Computed values

Within r2SCAN, a tetragonal HgSb<sub>2</sub>(110) slab in #141 (4.1 Å film) is found to have an electron affinity of 3.5 eV.
A neutral vacant O site (next to 1 Ge, 1 Hf and 1 Sn) in monoclinic HfSnGe<sub>2</sub>O<sub>8</sub> in #12 (36-atom cell) was studied in HSE06, where its mean outward shift of the defect site's first shell of neighbours equals -0.009 Å and its largest shift of a host atom equals 0.400 Å.
Within SCAN+rVV10, a 2D sheet of monoclinic PtTa<sub>2</sub>S<sub>6</sub> in #12 (1 layer) is found to have a density of states within about 0.2 eV of the Fermi level of 0.116 states/eV per atom.
Within HSE06, a (110)-oriented film of Ta<sub>2</sub>WCu (about 9 Å thick) is found to have a density of states within about 0.2 eV of the Fermi level of 0.602 states/eV per atom.
monoclinic InGaSe<sub>3</sub> in #9 was studied in r2SCAN, where its bulk modulus equals 30 GPa.
Within optB86b-vdW, Nb12Ga6B5C in P-31m (remark: doubtful: it includes the strain energy of another functional's geometry) is found to have an energy of mixing from Nb2GaC and Nb2GaB in the P63/mmc structure of -8.934 meV/atom.
Within HSE06, the (100) surface of HfTa2N in P4/nmm (6.5 Å film) is found to have a work function of 3.8 eV.
Within MS-PBEl, a neutral Mg-on-Zn antisite in tetragonal Mg<sub>2</sub>ScZn in #99 (32-atom cell, from the pure elements) (remark: doubtful: it includes the strain energy of another functional's geometry) is found to have a formation energy of 0.8 eV.
Within PBEsol, a (100)-oriented film of Ba<sub>2</sub>MgF<sub>6</sub> (about 8 Å thick (on the ordered crystal's own axes), with Cl for the outermost F) is found to have a theoretical band gap of 5.2 eV.
A neutral C interstitial defect in cubic YZr<sub>3</sub>N<sub>4</sub> in #221 (32-atom cell, from the pure elements) was studied in MACE-MPA-0 (machine-learned potential), where its formation energy equals 3.6 eV.
a tetragonal FeIr<sub>2</sub>Ni(100) slab in #119 (5.5 Å film) was studied in r2SCAN, where its density of states within about 0.2 eV of the Fermi level equals 1.245 states/eV per atom, its spin polarisation near the Fermi level equals -14.11 % and its largest spin moment on one atom equals 3.307 μB.
Within r2SCAN, Si substituting for Al (next to 4 P) in InAl2P2Sb in Imm2 (1 in 10) is found to have a theoretical widest gap near the Fermi level of 0.792 eV and a theoretical gap between filled and empty levels of 0.000 eV.